Simulation summary

an isolated Al atom adsorbed on graphene at +1.5% biaxial strain was studied in r²SCAN+rVV10, where its shortest distance to an C atom at the most stable adsorption site equals 2.54 Å, its adatom z coordinate at its ground-state site, with the clean surface's topmost atom at z = 0 equals 2.07 Å, its Bader charge at the lowest-energy site equals 0.84 e and its abs(m_s) of the adatom from Hirshfeld partitioning, lowest-energy adsorption site equals 0.00 μB.
a Ge adatom on bare TiC(100) was studied in r²SCAN+rVV10, where its shortest distance to an C atom at the most stable adsorption site equals 1.89 Å, its adatom z coordinate at its ground-state site, with the clean surface's topmost atom at z = 0 equals 1.90 Å, its Bader charge at the lowest-energy site equals 0.30 e and its abs(m_s) of the adatom from Hirshfeld partitioning, lowest-energy adsorption site equals 0.00 μB.